Al2S3 [I41md] / DFT (PBEsol) / VRH shear modulus G: 18.97 GPa / modulus of elasticity (Hill average): 47.25 GPa / elastic stiffness c11: 78.15 GPa / elastic stiffness c12: 11.29 GPa / elastic stiffness c13: 12.61 GPa / elastic stiffness c33: 53.19 GPa